Computed values

HSE06 on r²SCAN+rVV10 geometries run on freestanding (110)-oriented rutile TiO2 (P42/mnm) film 3 cation layers thick, no adsorbates (remark: not checked against measurements; the k-mesh can miss a band edge) finished: VBM depth below the mean vacuum level of the two faces = 8.46 eV, electron affinity χ (two-surface average) = 5.47 eV, calculated band-gap energy (counting any surface states) = 3.00 eV
one-shot HSE06 on r²SCAN+rVV10 orbitals and geometries run on free-standing Hf0.5Zr0.5O2 slab (parent phase: polar orthorhombic Pca21, orientation: (110), cation layers: 8), polar axis [001], Hf planes alternating with Zr planes, O → 2 F substitution at a coverage of 3 per 37 Å² on each surface (remark: this method missed its lab check; it may have no barrier to the lower form; only metastable; the k-mesh can miss a band edge) finished: IE from the bulk valence band edge (two-face mean) = 10.58 eV
r²SCAN+rVV10 run on free-standing ZrO2 slab (parent phase: polar orthorhombic Pca21, orientation: (001), cation layers: 4), polarization along c, 1 OH⁻ adsorbed on the positive surface and 1 H⁺ on the negative surface per 27 Å² cell (remark: the same calculation in HSE06 missed its lab check; sensitive to the arrangement of H; the k-mesh can miss a band edge) finished: IE from the bulk valence band edge (P⁺ face) = 6.89 eV, depth of the bulk valence band maximum below the vacuum level of the negative polar face = 6.95 eV
one-shot HSE06 on r²SCAN+rVV10 orbitals and geometries run on substrate-free film of 6 cation layers cut parallel to (10-10) from a wurtzite-type ZnO crystal (P63mc), biaxial strain ε = +2%, bare surfaces (remark: this method missed its lab check; the k-mesh can miss a band edge) finished: IE from the bulk valence band edge (two-face mean) = 7.17 eV